First-principles data

## InGaZnO4 (space group P2/m), Hg on Ga's site, with its cations ordered, net spin 1 μB at charge 0 and 0 μB at charge -1
r²SCAN results
remark: such values missed their lab check
effective vibrational quantum ħΩ at charge 0 along the generalized coordinate Q between charge states 0 and -1: 30 meV
E_rel (q = -1, from the q = 0 geometry): 0.68 eV
Huang–Rhys factor S for relaxation in charge state -1 from the geometry of charge state 0: 17
effective vibrational quantum ħΩ at charge -1 along the generalized coordinate Q between charge states 0 and -1: 31 meV
FWHM at 0 K of the luminescence from electron capture by a centre of charge 0: 0.43 eV

## alpha-quartz SiO2 (space group P3221), interstitial F next to interstitial H, net spin 1 μB at charge +1 and 0 μB at charge 0, in a metastable form at charge 0
r²SCAN results
remark: one charge would lose its carrier to a band; such values missed their lab check
effective vibrational quantum ħΩ at charge +1 along the generalized coordinate Q between charge states +1 and 0: 34 meV
E_rel (q = 0, from the q = +1 geometry): 1.72 eV
Huang–Rhys factor S for relaxation in charge state 0 from the geometry of charge state +1: 32
effective vibrational quantum ħΩ at charge 0 along the generalized coordinate Q between charge states +1 and 0: 47 meV
FWHM at 0 K of the luminescence from electron capture by a centre of charge +1: 0.84 eV

## beta-silicon nitride, substitutional cadmium on the silicon site, net spin 1 μB at charge +1 and 2 μB at charge 0
r²SCAN results
remark: the spin is unsure; a lower electronic state was found; one vibration describes it poorly; one charge would lose its carrier to a band; such values missed their lab check
effective vibrational quantum ħΩ at charge +1 along the generalized coordinate Q between charge states +1 and 0: 72 meV
Huang–Rhys factor S for relaxation in charge state 0 from the geometry of charge state +1: 110
effective vibrational quantum ħΩ at charge 0 along the generalized coordinate Q between charge states +1 and 0: 33 meV
FWHM at 0 K of the luminescence from electron capture by a centre of charge +1: 0.90 eV

## monoclinic HfO2 (space group P21/c), La on Hf's site next to interstitial H, net spin 2 μB at charge +2 and 1 μB at charge +1
DD-r2SCAN results
remark: the same atoms are lower as another defect; such values missed their lab check
effective vibrational quantum ħΩ at charge +2 along the generalized coordinate Q between charge states +2 and +1: 26 meV
E_rel (q = +1, from the q = +2 geometry): 1.39 eV
Huang–Rhys factor S for relaxation in charge state +1 from the geometry of charge state +2: 42
effective vibrational quantum ħΩ at charge +1 along the generalized coordinate Q between charge states +2 and +1: 28 meV
FWHM at 0 K of the luminescence from electron capture by a centre of charge +2: 0.55 eV

## α-alumina (space group R-3c), substitutional bromine on the oxygen site, net spin 2 μB at charge +3 and 1 μB at charge +2
r²SCAN results
remark: one charge is never the lowest (negative U); the spin is unsure; one charge would lose its carrier to a band; such values missed their lab check
effective vibrational quantum ħΩ at charge +3 along the generalized coordinate Q between charge states +3 and +2: 40 meV
E_rel (q = +2, from the q = +3 geometry): 0.98 eV
Huang–Rhys factor S for relaxation in charge state +2 from the geometry of charge state +3: 17
effective vibrational quantum ħΩ at charge +2 along the generalized coordinate Q between charge states +3 and +2: 44 meV
FWHM at 0 K of the luminescence from electron capture by a centre of charge +3: 0.60 eV

## beta-gallium oxide, nitrogen interstitial, net spin 1 μB at charge +4 and 0 μB at charge +3
r²SCAN results
remark: the same atoms are lower as another defect; one charge would lose its carrier to a band; such values missed their lab check
effective vibrational quantum ħΩ at charge +4 along the generalized coordinate Q between charge states +4 and +3: 36 meV
E_rel (q = +3, from the q = +4 geometry): 1.90 eV
Huang–Rhys factor S for relaxation in charge state +3 from the geometry of charge state +4: 38
effective vibrational quantum ħΩ at charge +3 along the generalized coordinate Q between charge states +4 and +3: 46 meV
FWHM at 0 K of the luminescence from electron capture by a centre of charge +4: 0.67 eV